DFT results

individual Ti atom on the (110) surface of Cu by transition-state theory on PBEsol with r2SCAN+rVV10's prefactor (remark: the same calculation in r2SCAN+rVV10 missed its lab check on barriers; the adatom is metastable, as it's lower once it enters or rearranges the surface) → surface-diffusion hop rate per path, lowest-barrier direction, 25 °C 1.2e+10 s⁻¹, surface-diffusion hop rate per path, lowest-barrier direction, 100 °C 3.7e+10 s⁻¹, surface-diffusion hop rate per path, lowest-barrier direction, 250 °C 1.3e+11 s⁻¹
individual Al atom on the (0001) surface of Ru by transition-state theory on RPBE with r2SCAN+rVV10's prefactor (remark: the same calculation in r2SCAN+rVV10 missed its lab check on barriers; only a scale, as the barrier is under 3 kT) → surface-diffusion hop rate per path, lowest-barrier direction, 400 °C 2e+11 s⁻¹